r2SCAN+rVV10 predicts that the reaction Ta(NMe2)5 → Ta(NMe2)4* + NMe2* (Ta(NMe2)5 = pentakis(dimethylamido)tantalum) at a full inhibitor layer of bis(dimethylamino)dimethylsilane (bound by SiMe2(NMe2)2 → SiC6H17N2* + ½ H2; 1.9 per nm²) on bare Ru(0001) (1.57 nm² cell) (remark: an unconfirmed saddle; the inhibitors move aside, over an unknown barrier) has a Ta–N distance between the reacting atoms in the transition state of 3.17 Å and a N–Ru distance between the reacting atoms in the transition state of 3.62 Å.